Within PBE+D3(BJ), Hf4SSe6Te (space group P3m1) (+3% uniaxial strain along [1-100], other dimensions held) (remark: doubtful) is found to have a density of states within about 0.4 eV of the Fermi energy of 0.123 states/eV per atom.
Within DFT-PBE, the zirconium cobalt germanide Zr4Co7Ge6 (space group Im-3m) (-0.5% uniaxial strain along [110]) is found to have a density of states within about 0.4 eV of the Fermi energy of 0.544 states/eV per atom, an energy relative to the unstrained structure of 0.314 meV/atom and a uniaxial normal stress (compression negative) of -1.339 GPa.
Within vdW-DF-cx, the niobium vanadium oxide NbVO4 (space group I41md) is found to have a density of states within about 0.4 eV of the Fermi energy of 0.406 states/eV per atom, a spin polarization near the Fermi level of 75.39 % and a maximum spin magnetic moment on a single atom of 1.566 μB.
the indium copper oxide In3Cu5O4 (space group Cm) was studied in DFT-r2SCAN (remark: doubtful), where its density of states within about 0.4 eV of the Fermi energy equals 0.185 states/eV per atom.
GeSSe (space group Imma) was studied in RPBE, where its density of states within about 0.4 eV of the Fermi energy equals 0.221 states/eV per atom.
WAl5 intermetallic (space group P6322) was studied in DFT-PBE, where its density of states within about 0.4 eV of the Fermi energy equals 0.172 states/eV per atom.
Within DFT-PBEsol, C14 HfAl2 (space group P63/mmc) (+1.6% biaxial strain in the (0001) plane, other dimensions held) is found to have a density of states within about 0.4 eV of the Fermi energy of 0.379 states/eV per atom, an energy relative to the unstrained structure of 8.130 meV/atom and an average of the two in-plane principal stresses (tension taken as positive) of 4.695 GPa.
Within r2SCAN+D3(BJ), CaMg14Nb (space group P-6m2) (+1.6% biaxial strain in the (0001) plane, other dimensions held) is found to have a density of states within about 0.4 eV of the Fermi energy of 0.565 states/eV per atom, an energy relative to the unstrained structure of 3.846 meV/atom and an average of the two in-plane principal stresses (tension taken as positive) of 1.638 GPa.